First-principles data

| compound | space group | functional | result |
|---|---|---|---|
| monoclinic Ir2CoLa6 | #14 | r2SCAN meta-GGA | PDOS(E_F) of lanthanum 5d orbitals per eV per atom of La 1.08; PDOS(E_F) of lanthanum 4f orbitals per eV per atom of La 0.096; PDOS(E_F) of cobalt 3d orbitals per eV per atom of Co 0.38; PDOS(E_F) of iridium 5d orbitals per eV per atom of Ir 0.20 |
| tetragonal Ga3ZnNi4La2 | #115 | r2SCAN meta-GGA | mass density 7.56 g/cm³ |
| tetragonal ZnVGd2As2O2 | #115 | r2SCAN meta-GGA | electric field gradient V_zz at As 8.86 ×10²¹ V/m²; asymmetry parameter of the electric field gradient at As 0.92; magnitude of e²qQ/h at the As site 66.7 MHz; highest As NQR frequency 37.7 MHz |
| tetragonal HgRbI | #129 | r2SCAN+rVV10 | electric field gradient V_zz at Rb 3.01 ×10²¹ V/m²; asymmetry parameter of the electric field gradient at Rb 0.00; magnitude of e²qQ/h at the Rb site 9.70 MHz; highest Rb NQR frequency 4.85 MHz; electric field gradient V_zz at I 1.01 ×10²¹ V/m²; asymmetry parameter of the electric field gradient at I 0.00 |
| orthorhombic GaAg2Sr | #62 | r2SCAN meta-GGA | mean Bader basin volume V_Bader of Sr 19.7 Å³; mean Bader basin volume V_Bader of Ag 25.2 Å³; mean Bader basin volume V_Bader of Ga 20.4 Å³ |
| monoclinic C18H15FO | #7 | r2SCAN+rVV10 | electron effective mass at 24° from [10−1] 16 m0; electron effective mass along the b axis 19 m0; electron effective mass at 20° from [101] 46 m0 |
| monoclinic Nb2Hf4C3P3 | #15 | r2SCAN meta-GGA | ħω_p 3.23 eV; root-mean-square Fermi velocity 4.75 ×10⁵ m/s; resistivity–mean free path product (ρλ) 23.0 ×10⁻¹⁶ Ω m²; ω_p,min 2.19 eV; largest intraband plasma frequency 3.68 eV; resistivity scaling figure of merit ρλ for the best axis 17.8 ×10⁻¹⁶ Ω m² |
| monoclinic C21H16N2O | #9 | r2SCAN+rVV10 | electron effective mass m* 3.60 m0 |
| Sc2ZrCu3Al3 | Amm2 | r2SCAN meta-GGA | elastic constant C44 69.9 GPa; elastic constant C55 95.2 GPa; elastic constant C66 93.5 GPa |
| NaFeZr2F11 | C2/m | r2SCAN+U shifted to the HSE06 gap | static refractive index n(0) 1.50; clamped-ion dielectric permittivity ε(∞) 2.24; index of refraction n for 589 nm light 1.51; Δn (long-wavelength limit) 0.025; refractive-index anisotropy at 589 nm 0.027; Abbe number 61 |
| monoclinic LaH(CN2) | #11 | r2SCAN meta-GGA | electron effective mass m* 1.80 m0 |
| trigonal ordered W0.5Mo0.5TeSe | #164 | r2SCAN+rVV10 | per-atom electron population of the occupied Te(5p) states 4.0; DOS-weighted average of E − E_VBM over occupied Te 5p states -3.13 eV; per-atom electron population of the occupied Se(4p) states 4.3; DOS-weighted average of E − E_VBM over occupied Se 4p states -3.89 eV |
| HfCu12 | I4/mmm | r2SCAN meta-GGA | spectral width of the hyperbolic regime 0.00 eV; mean imaginary part of the interband dielectric function from 800 to 2500 nm 56 |
| monoclinic Au2Pd5La5 | #12 | r2SCAN meta-GGA | interband ε_2 at 0.5 eV 82; interband ε_2 at 0.75 eV 45; interband ε_2 at 1 eV 25; interband ε_2 at 1.25 eV 20; interband ε_2 at 1.5 eV 17; interband ε_2 at 2 eV 14 |
| trigonal GaPbNaF6 | #149 | r2SCAN shifted to the HSE06 gap | static refractive index n(0) 1.55; clamped-ion dielectric permittivity ε(∞) 2.39; index of refraction n for 589 nm light 1.56; Δn (long-wavelength limit) 0.000; refractive-index anisotropy at 589 nm 0.001; Abbe number 48 |
| NbRhTe2 | P21/c | r2SCAN+rVV10 | computed E_gap with SO coupling 0.00 eV |